First-principles data

Crystal, System, Theory, Remark, Result
Al substituting for Ti at the (101) twin boundary in C54 TiSi2, "one solute atom per 0.80 nm², with a the shortest axis and c the longest", DFT (r2SCAN), not checked against measurements; the host has moments that may be an artifact, "Rice-Wang change in work of separation per solute atom, solute at its most stable site on either fracture surface (negative if embrittling) -1.56 eV; change in the Griffith work of interfacial separation due to the solute (most stable site on either fracture surface) -0.31 J m⁻²; solute segregation energy to the free surface of TiSi2, substitutional bulk reference, most favourable site on either fracture surface (negative favours segregation) -1.78 eV"
Ta substituting for Co at the coincidence interface of Si-terminated CoSi2(111) with Ta-terminated WC-type TaN(0001), "one impurity atom per 0.86 nm², near-coincidence match of 7:12 surface cells, in-plane rotation 10.9°, misfit accommodated by straining TaN -2.2% and -2.2%", RPBE, "the same calculation in r2SCAN missed its lab check; an idealized interface, with no sites tried inside the TaN; the conductor would break within itself first", "Rice-Wang change in work of separation per solute atom, solute on the CoSi2 fracture surface (negative if embrittling) 0.90 eV"
Zn impurity at the Σ9 (114)[1-10] symmetric tilt grain boundary in face-centered cubic Cu, one segregated atom for every 1.08 nm² of boundary, DFT-PBEsol, only its sign in r2SCAN was checked against measurements, "Rice-Wang embrittlement energy per solute atom, signed negative for embrittlers and positive for cohesion enhancers, solute not redistributed after cleavage -0.14 eV"
Hf-doped Σ3(110) twist grain boundary in bcc molybdenum, one segregated atom for every 0.84 nm² of boundary, DFT (r2SCAN), only its sign was checked against measurements, "Rice-Wang change in work of separation per solute atom, solute at its most stable site on either fracture surface (negative if embrittling) -0.72 eV; change in the Griffith work of interfacial separation due to the solute (most stable site on either fracture surface) -0.14 J m⁻²"
Ni segregant at the Ta-terminated Ir(111)/WC-type TaN(0001) coincidence interface, "one impurity atom per 1.02 nm², near-coincidence match of 16:13 surface cells, in-plane rotation 13.9°, misfit accommodated by straining TaN 2.7% and 2.7%", DFT-PBEsol, "the same calculation in r2SCAN missed its lab check; an idealized interface, with no sites tried inside the TaN; the conductor would break within itself first", "Rice-Wang change in work of separation per solute atom, solute on the TaN fracture surface (negative if embrittling) -0.06 eV"
Sb in place of Si at the coincidence-lattice heterointerface of C54 TiSi2(001) and N-terminated TiN(111), "area per solute 1.38 nm², commensurate at 7:19 surface cells, twist angle of 4.2°, in-plane strains of -3.1% and -3.6% in TiN, lattice axes labelled a < b < c", DFT (r2SCAN), "this method missed its lab check; an idealized interface, with no sites tried inside the TiN; the host has moments that may be an artifact; the conductor would break within itself first; the fracture surfaces are metastable", "Rice-Wang change in work of separation per solute atom, solute on the TiSi2 fracture surface (negative if embrittling) -1.30 eV; solute-induced change in the work of separation per unit area, with the solute left on the TiSi2 fracture surface -0.15 J m⁻²"
argon at the coincidence interface joining the (111) face of copper to the tantalum-terminated (0001) face of trigonal Ta2N, "one impurity atom per 0.72 nm², near-coincidence match of 13:9 surface cells, in-plane rotation 13.9°, misfit accommodated by straining Ta2N -1.2% and -1.2%", DFT-PBEsol, "the same calculation in r2SCAN missed its lab check; an idealized interface, with no sites tried inside the Ta2N; the conductor would break within itself first", "Rice-Wang change in work of separation per solute atom, solute on the Ta2N fracture surface (negative if embrittling) -5.49 eV"
Cu in place of Co at the Σ9 (CSL) (221)[1-10] symmetric tilt GB of fluorite CoSi2, one segregated atom for every 1.27 nm² of boundary, DFT-PBEsol, not checked against measurements, "Rice-Wang change in work of separation per solute atom, solute at its most stable site on either fracture surface (negative if embrittling) -0.66 eV"
V at the (11-21)[1-100] symmetric tilt grain boundary in hcp Ru, one solute atom per 0.84 nm², DFT (r2SCAN), only its sign was checked against measurements; the host has moments that may be an artifact, "Rice-Wang change in work of separation per solute atom, solute at its most stable site on either fracture surface (negative if embrittling) -0.03 eV; change in the Griffith work of interfacial separation due to the solute (most stable site on either fracture surface) -0.01 J m⁻²"
C_Si at the NiSi2(111)/3C-SiC(111) coincidence interface with Si termination on both sides, "one impurity atom per 1.13 nm², near-coincidence match of 9:13 surface cells, in-plane rotation 13.9°, misfit accommodated by straining SiC 2.9% and 2.9%", RPBE, "the same calculation in r2SCAN missed its lab check; an idealized interface, with no sites tried inside the SiC; the conductor would break within itself first", "Rice-Wang change in work of separation per solute atom, solute on the NiSi2 fracture surface (negative if embrittling) 1.28 eV"
P segregated to the coincidence interface between Cu(001) and TiN(001), "one impurity atom per 0.83 nm², near-coincidence match of 13:9 surface cells, in-plane rotation 33.7°, misfit accommodated by straining TiN 1.5% and 1.5%", RPBE, "the same calculation in r2SCAN missed its lab check; an idealized interface, with no sites tried inside the TiN", "Rice-Wang change in work of separation per solute atom, solute on the TiN fracture surface (negative if embrittling) 0.68 eV"
W substituting for Sc at the Σ11 (113)[1-10] symmetric tilt grain boundary in L12 Al3Sc, one solute atom per 1.11 nm², DFT (r2SCAN), not checked against measurements, "Rice-Wang change in work of separation per solute atom, solute at its most stable site on either fracture surface (negative if embrittling) 0.21 eV; change in the Griffith work of interfacial separation due to the solute (most stable site on either fracture surface) 0.03 J m⁻²; solute segregation energy to the free surface of Al3Sc, substitutional bulk reference, most favourable site on either fracture surface (negative favours segregation) -0.67 eV"
tantalum at the coincidence-lattice interface of iridium (111) with the aluminum-terminated (0001) face of α-phase Al2O3, "one impurity atom per 0.77 nm², near-coincidence match of 3:1 surface cells, in-plane rotation 30°, misfit accommodated by straining Al2O3 -1.1% and -1.1%", DFT (r2SCAN), "this method missed its lab check; an idealized interface, with no sites tried inside the Al2O3; the cell's two interfaces act on each other across the thin layer", "Rice-Wang change in work of separation per solute atom, solute on the Ir fracture surface (negative if embrittling) 0.07 eV; change in work of separation per area for cleavage that leaves the solute on iridium 0.01 J m⁻²"
Ta at a Ni site of the [1-10] Σ9 (221) symmetric tilt grain boundary in NiAl with the CsCl structure, one segregated atom for every 0.74 nm² of boundary, DFT-PBEsol, not checked against measurements; may depend strongly on the coverage; the cut leaves faces that lie above the crystal's plain ones, "Rice-Wang change in work of separation per solute atom, solute at its most stable site on either fracture surface (negative if embrittling) -0.81 eV"
Ti segregant at the Σ11 (332)[1-10] STGB in fcc Al, one segregated atom for every 1.12 nm² of boundary, RPBE, only its sign in r2SCAN was checked against measurements; may depend on the cell's size, "Rice-Wang change in work of separation per solute atom, solute at its most stable site on either fracture surface (negative if embrittling) 0.16 eV"
Cu impurity at the Sigma 3 (112) symmetric tilt boundary about [1-10] in bcc Ta, one segregated atom for every 0.80 nm² of boundary, DFT-PBEsol, only its sign in r2SCAN was checked against measurements, "Rice-Wang change in work of separation per solute atom, solute at its most stable site on either fracture surface (negative if embrittling) -1.29 eV"
Ru substituting for Ni at the coincidence interface of NiAl(110) with two sheets of graphene, "one solute atom per 1.04 nm², matched at 9:20 surface cells, rotated by 30°, graphene strained by 0.8% and -1.2%", r2SCAN+rVV10, "the same calculation in r2SCAN missed its lab check; an idealized interface, with no sites tried inside the graphene", "Rice-Wang change in work of separation per solute atom, solute on the NiAl fracture surface (negative if embrittling) 0.00 eV; solute-induced change in the work of separation per unit area, with the solute left on the NiAl fracture surface 0.00 J m⁻²"
C54 TiSi2(001)/bcc Ta(110) coincidence interface with Mn at a substitutional Ti site, "interface of 6:15 surface cells with one solute atom in each 1.18 nm², lattices rotated 10.7° relative to each other, Ta strain components 1.6% and 0.2%, shortest cell edge a and longest c", RPBE, "the same calculation in r2SCAN missed its lab check; an idealized interface, with no sites tried inside the Ta; the conductor would break within itself first", "Rice-Wang change in work of separation per solute atom, solute on the Ta fracture surface (negative if embrittling) 1.35 eV"
H segregated at the Σ5 (310)[001] symmetric tilt grain boundary in bcc W, one segregated atom for every 0.79 nm² of boundary, DFT (r2SCAN), only its sign was checked against measurements, "Rice-Wang change in work of separation per solute atom, solute at its most stable site on either fracture surface (negative if embrittling) -0.70 eV; change in the Griffith work of interfacial separation due to the solute (most stable site on either fracture surface) -0.14 J m⁻²"
"Mo on an interfacial Si site (coincidence interface, Si-terminated CoSi2(111) / Ru(0001))", "1 solute per 0.86 nm², 7:13 surface unit cell match, twist angle 5.2°, Ru strain 2% and 2%", RPBE, "the same calculation in r2SCAN missed its lab check; an idealized interface, with no sites tried inside the Ru; the conductor would break within itself first", "Rice-Wang change in work of separation per solute atom, solute on the Ru fracture surface (negative if embrittling) 2.10 eV"
As_Si at the coincidence-site-lattice interface between Si-terminated NiSi2(111) and Ti-terminated TiN(111), "one impurity atom per 0.88 nm², near-coincidence match of 7:12 surface cells, in-plane rotation 10.9°, misfit accommodated by straining TiN -2.8% and -2.8%", RPBE, "the same calculation in r2SCAN missed its lab check; an idealized interface, with no sites tried inside the TiN; the conductor would break within itself first", "Rice-Wang change in work of separation per solute atom, solute on the TiN fracture surface (negative if embrittling) -1.67 eV"
Sn segregant at the N-terminated Mo(110)/TiN(111) coincidence interface, "one impurity atom per 0.98 nm², near-coincidence match of 14:13 surface cells, in-plane rotation 0.8°, misfit accommodated by straining TiN 0.2% and -2.7%", RPBE, "the same calculation in r2SCAN missed its lab check; an idealized interface, with no sites tried inside the TiN; the fracture surfaces are metastable", "Rice-Wang change in work of separation per solute atom, solute on the TiN fracture surface (negative if embrittling) -2.32 eV"
O substituting for N at the Σ13 (510)[001] symmetric tilt grain boundary in rock-salt TiN, one segregated atom for every 0.91 nm² of boundary, RPBE, not checked against measurements, "Rice-Wang embrittlement energy per solute atom, signed negative for embrittlers and positive for cohesion enhancers, solute not redistributed after cleavage 0.11 eV"
Hf segregated at the Σ3 (112)[1-10] symmetric tilt grain boundary in fcc Rh, one segregated atom for every 0.71 nm² of boundary, RPBE, only its sign in r2SCAN was checked against measurements, "Rice-Wang change in work of separation per solute atom, solute at its most stable site on either fracture surface (negative if embrittling) 0.02 eV"
zirconium at the coincidence-lattice interface of iridium (111) with the oxygen-terminated (0001) face of α-quartz SiO2, "one impurity atom per 0.83 nm², near-coincidence match of 13:4 surface cells, in-plane rotation 13.9°, misfit accommodated by straining SiO2 -0.4% and -0.4%", DFT-PBEsol, "the same calculation in r2SCAN missed its lab check; an idealized interface, with no sites tried inside the SiO2; the partner has distorted; may depend strongly on the coverage; the fracture surfaces are metastable; the bare oxygen-rich face may have a lower form", "Rice-Wang change in work of separation per solute atom, solute on the Ir fracture surface (negative if embrittling) 2.94 eV"
interstitial C at the coincidence interface of NiAl(110) with N-terminated wurtzite AlN(000-1), "one impurity atom per 0.93 nm², near-coincidence match of 8:11 surface cells, in-plane rotation 12.4°, misfit accommodated by straining AlN 3.7% and -2.7%", DFT-PBEsol, "the same calculation in r2SCAN missed its lab check; an idealized interface, with no sites tried inside the AlN; the conductor would break within itself first; includes a transfer of charge that parted faces wouldn't have", "Rice-Wang change in work of separation per solute atom, solute on the AlN fracture surface (negative if embrittling) -3.71 eV"
Sn substituted on the Al sublattice at the Al-terminated θ-CuAl2(001) ‖ TiN(001) coincidence interface, "one impurity atom per 0.72 nm², near-coincidence match of 1:4 surface cells, in-plane rotation 0°, misfit accommodated by straining TiN 0.3% and 0.3%", DFT (r2SCAN), "this method missed its lab check; an idealized interface, with no sites tried inside the TiN", "Rice-Wang change in work of separation per solute atom, solute on the CuAl2 fracture surface (negative if embrittling) -1.01 eV; solute-induced change in the work of separation per unit area, with the solute left on the CuAl2 fracture surface -0.22 J m⁻²"
Mn segregant at the N-terminated Ir(111)/TiN(111) coincidence interface, "one impurity atom per 1.02 nm², near-coincidence match of 16:13 surface cells, in-plane rotation 13.9°, misfit accommodated by straining TiN 0.8% and 0.8%", RPBE, "the same calculation in r2SCAN missed its lab check; an idealized interface, with no sites tried inside the TiN", "Rice-Wang change in work of separation per solute atom, solute on the TiN fracture surface (negative if embrittling) 0.53 eV"
B at the coincidence interface of Cu(111) with cubic (3C) SiC(111) terminated by Si, "one impurity atom per 0.72 nm², near-coincidence match of 13:9 surface cells, in-plane rotation 13.9°, misfit accommodated by straining SiC -1.4% and -1.4%", DFT (r2SCAN), "this method missed its lab check; an idealized interface, with no sites tried inside the SiC; the conductor would break within itself first", "Rice-Wang change in work of separation per solute atom, solute on the Cu fracture surface (negative if embrittling) 0.66 eV; change in work of separation per area for cleavage that leaves the solute on copper 0.15 J m⁻²"
N at the Ir(111)/β-Si3N4(0001) coincidence interface, "one impurity atom per 1.60 nm², near-coincidence match of 25:3 surface cells, in-plane rotation 30°, misfit accommodated by straining Si3N4 3.2% and 3.2%", DFT (r2SCAN), "this method missed its lab check; an idealized interface, with no sites tried inside the Si3N4; may include a gain of the host's own; the fracture surfaces are metastable; includes a transfer of charge that parted faces wouldn't have", "Rice-Wang change in work of separation per solute atom, solute on the Si3N4 fracture surface (negative if embrittling) 0.90 eV; solute-induced change in the work of separation per unit area, with the solute left on the Si3N4 fracture surface 0.09 J m⁻²"
scandium at the coincidence-lattice interface between the (110) face of Mo and the (0001) face of Ru, "1 solute per 1.05 nm², 15:16 surface unit cell match, twist angle 24.7°, Ru strain 3% and 0.9%", RPBE, "the same calculation in r2SCAN missed its lab check; an idealized interface, with no sites tried inside the Ru", "Rice-Wang change in work of separation per solute atom, solute on the Mo fracture surface (negative if embrittling) -0.67 eV"
Al substituting for Si at the coincidence interface of tetragonal WSi2(110) with Si-terminated 3C-SiC(111), "one impurity atom per 0.71 nm², near-coincidence match of 4:9 surface cells, in-plane rotation 0.2°, misfit accommodated by straining SiC -1.7% and -2.5%", RPBE, "the same calculation in r2SCAN missed its lab check; an idealized interface, with no sites tried inside the SiC", "Rice-Wang change in work of separation per solute atom, solute on the WSi2 fracture surface (negative if embrittling) -0.21 eV"